DFT results

Pd-In compound Pd₂In₃ (P-3m1, trigonal), biaxial ε_∥ = +2.4%, (0001) plane / PBEsol (remark: doubtful) / strain energy E_s 12.46 meV atom⁻¹
Mg₃CdPbO₆ (magnesium cadmium lead oxide) (R3m, rhombohedral) / PET-OMat-S (machine-learned potential) / mean atomic volume 14.2 Å^3/atom
Y-Pd-Zn compound Y₃Pd₂Zn₄ (C2/m, monoclinic) / r²SCAN / lattice parameter a 10.58 Å / b lattice parameter 4.391 Å / lattice parameter c 8.410 Å / density ρ 6.877 g/cm^3 / mean distance to the closest neighbouring atom 2.690 Å / cell angle beta (conventional cell) 113.7 deg
Pt3Tl2SeS (R3m) / HSE06 / mean density of states in a window of roughly ±0.2 eV centred on E_F 0.428 states/eV per atom
CsMg2Ca2As3 (Pmmm) / PET-MAD-S 1.6 (machine-learned potential) / lowest optical phonon frequency at Γ (imaginary shown as negative) 23.65 cm⁻¹
Cu₂Se₃ (copper selenide) (Immm, orthorhombic) / MACE-MPA-0 (machine-learned potential) / modulus of rigidity (Hill average) 20.15 GPa / aggregate Young's modulus Y (VRH) 54.37 GPa / ν_VRH 0.349 / longitudinal wave velocity of the polycrystalline aggregate 3.790 km s⁻¹ / transverse elastic wave velocity in the polycrystal 1.823 km s⁻¹ / Debye temperature Θ_D from the average sound velocity 225.0 K
UNBr (P4/nmm) / r2SCAN+D3(BJ) / largest on-site spin moment 1.615 μB
indium disilicate (In₂Si₂O₇) (P2₁/m, monoclinic) / EV93 / electron effective mass 0.36 m0